First-principles data

We ran r2SCAN+rVV10 on tetragonal (P42/nmc) HfO2 with Mg on 3.12% of the cation sites and Mo on 3.12% of the cation sites (stress-free, one quasi-random Hf30MgMoO64 cell) (remark: this method missed its lab check) and found that its energy relative to the polar orthorhombic Pca2_1 phase is 52.7 meV per formula unit.